First-principles data

Task: estimate the HSE06 result for indium-site cadmium (Cd_In) (site 2 of 3) in Ag2In5 [I4/mmm] (1 of 25 replaced).
Answer: substitution energy 0.00 eV

Task: estimate the r2SCAN result for aluminum-site chromium (Cr_Al) in rhombohedral perovskite BiAlO3 (1 of 8 replaced).
Answer: substitution energy 2.23 eV

Task: estimate the PBEsol result for silicon-site germanium (Ge_Si) in Pd2Si [P4/nmm] (1 of 8 replaced).
Answer: substitution energy 0.51 eV

Q: What does optB88-vdW give for niobium-site titanium (Ti_Nb) in Nb8Fe2PdSb4 [C2] (1 of 16 replaced) (remark: doubtful: it includes the strain energy of another functional's geometry)?
A: The substitution energy is -0.55 eV.

Task: estimate the r2SCAN+D3(BJ) result for Zr substituting for W (site 2 of 2) in W2TiMoSe8 [Cm] (1 in 4).
Answer: substitution energy -1.30 eV

Task: estimate the r2SCAN+SOC result for Ti substituting for Sc in ScPdNiGa [F-43m] (1 in 8).
Answer: substitution energy 0.37 eV

Task: estimate the HSE06 result for silver-site gallium (Ga_Ag) in AgNCO [R-3] (1 of 6 replaced).
Answer: substitution energy 0.16 eV

Q: What does r2SCAN+D3(BJ) give for tellurium-site bromine (Br_Te) (site 8 of 8) in TiHf2NbTe8 [P1] (1 of 16 replaced)?
A: The substitution energy is -0.67 eV.

Task: estimate the TM result for sulfur-site chlorine (Cl_S) (site 4 of 4) in Pb6SnS7 [Immm] (1 of 14 replaced) (remark: doubtful: it includes the strain energy of another functional's geometry).
Answer: substitution energy -0.16 eV

Q: What does PBEsol give for germanium-site gallium (Ga_Ge) in Ba4GeP [Fddd] (1 of 4 replaced)?
A: The substitution energy is 0.96 eV.

Task: estimate the PBEsol result for Si substituting for In (next to 4 P) in In3Ga3P2As4 [P3m1] (1 in 9) (remark: doubtful).
Answer: substitution energy 0.63 eV

Task: estimate the vdW-DF-cx result for bismuth-site cadmium (Cd_Bi) in a sheet of Bi2In2Sb2Te9 (1 of 4 replaced) (remark: doubtful: it includes the strain energy of another functional's geometry).
Answer: substitution energy 0.45 eV

Q: What does PBEsol give for Al substituting for Si (site 7 of 10) in SnGeSi10 [Pmm2] (1 in 20)?
A: The substitution energy is 0.75 eV.

Q: What does r2SCAN give for In substituting for Ru in Ru2Al3 [I4/mmm] (1 in 10)?
A: The substitution energy is 2.76 eV.

Task: estimate the HSE06 result for tin-site cadmium (Cd_Sn) in Ta3Sn [Pm-3n] (1 of 8 replaced).
Answer: substitution energy 1.83 eV

Q: What does MACE-MPA-0 (machine-learned potential) give for Mo substituting for Cr in Cr2Pt9Cu [P4/mmm] (1 in 8)?
A: The substitution energy is -0.22 eV.